DFT results

compound	system	method	remark	result
Zn-doped SiGe (F-43m, 3.7×10²⁰ cm⁻³, 1.56% of Ge sites substituted)	chemically ordered alloy, ordered neutral dopants, lattice constants fixed at pristine r2SCAN values, dopant site symmetry -43m	DFT (r2SCAN)	not checked against measurements	mean Zn nearest-neighbour bond length 2.354 angstrom; deviation of the zinc position from the ideal site 0.00 angstrom; ⟨dNN⟩ of the replaced atom in the pure host 2.402 angstrom
hydroxylated α-cristobalite SiO₂(101) (single silanols, 4.9 OH/nm²)	band of the bend of OH bonded to Hf and Si (one mode per cell) at the reacting site after the step Ge-O-H* + Hf(NMe2)4 → Ge-O-Hf(NMe2)3* + HNMe2 (earlier: GeCl4 binds at O-H and loses Cl as HCl, then H2O replaces the grafted group's Cl with OH, releasing HCl (three times)), simulation cell of 1.6 nm²	rev-vdW-DF2	not checked against measurements; the product may have lower forms	IR intensity per cell with the field normal to the surface 52 km/mol
CH₂CHNH₂* → CHCHNH₂* + H* on the Ni/Si-terminated NiSi(010) surface (lattice parameters b < a < c)	-	RPBE//rev-vdW-DF2	-	activation energy (Ea) relative to the adsorbed reactant state 1.58 eV; Ea,app (from the gas-phase reactant) 0.23 eV
monoclinic ZrO₂	(C_O–Nb_Zr) defect complex, charge -2, spin 1/2, on the O site with 4 Zr at a mean 2.21 Å, about C1 symmetry, nucleus: O with 3 Zr at 2.14 to 2.25 Å and 1 Nb at 2.20 Å, 2.2 Å from the atom with the most spin	DD-PBE0 on HSE06 geometries	-	a_iso(¹⁷O) -2.02 MHz; A_dip(¹⁷O) (A∥ = A_iso + 2A_dip) -4.05 MHz; electric quadrupole interaction constant eQV_zz/h of O-17 -1.02 MHz; spin density integrated over the atom's Voronoi cell 0.035 electrons